Computed values

compound	space group	theory	remark	energy of mixing from BaWO4 and BaTeO4 in the I41/a structure [meV/atom]
Ba2WTeO8	I-4	r²SCANh	doubtful: it includes the strain energy of another functional's geometry	0.284